Computed values

We ran ωB97M-V/SMD//B3LYP-D4 with no outer waters on the aqueous conversion of [Ta(C7H3NO4)(OH)3(H2O)] (pentagonal bipyramidal, singlet, ligand bound by 2 carboxyl O and 1 ring N) to [Ta(C7H3NO4)(OH)3] (octahedral, singlet, ligand bound by 2 carboxyl O and 1 ring N) (balanced by liquid water; ligand, in any protonation state: dipicolinate) (remark: not checked against measurements) and found that its standard Gibbs energy difference (products − reactants) at 25 °C is 23.1 kJ mol⁻¹.
When the aqueous conversion of [MoO(O2)2(H2O)2] (distorted pentagonal bipyramidal, singlet, ligand bound by 4 O) to [MoO(O2)2(H2O)] (pentagonal pyramidal, singlet, ligand bound by 4 O) (balanced by liquid water; ligand, in any protonation state: peroxide) is calculated with ωB97M-V/SMD//B3LYP-D4 with no outer waters (remark: not checked against measurements), the standard Gibbs energy difference (products − reactants) at 25 °C is 4.9 kJ mol⁻¹.
We ran ωB97M-V/SMD//B3LYP-D4 with 12 explicit outer waters and a learned potential's vibrations on the aqueous conversion of [PbCl(OH)(H2O)2] (seesaw, singlet) to [PbCl(OH)(H2O)3] (square pyramidal, singlet) (mass-balanced with liquid-phase water) (remark: not checked against measurements; unsure by about 10 kJ/mol) and found that its standard Gibbs energy difference (products − reactants) at 25 °C is 10.0 kJ mol⁻¹.
When the aqueous conversion of [Ta(C4H5NO4)(OH)3] (distorted octahedral, singlet, ligand bound by 1 amine N and 2 carboxyl O) to [Ta(C4H6NO4)(OH)4(H2O)] (octahedral, singlet, ligand bound by 1 carboxyl O, protonated at amine N) (balanced by liquid water; ligand, in any protonation state: L-aspartate) is calculated with LC-ωPBE-D3(BJ)/SMD//B3LYP-D4 with no outer waters (remark: not checked against measurements), the standard Gibbs energy difference (products − reactants) at 25 °C is 31.9 kJ mol⁻¹.